First-principles data

Compound	Symmetry	Case	Method	Binding energy of chains in HSE06 without a dispersion term [meV/Å]
hexagonal mercuric oxide	-	scheme: MBD-FI, parts: chains	HSE06 without dispersion (on r2SCAN+D4's structures)	96
TcI3	Pmmn	scheme: MBD-FI, parts: chains	HSE06 without dispersion (on r2SCAN+rVV10's structures)	-17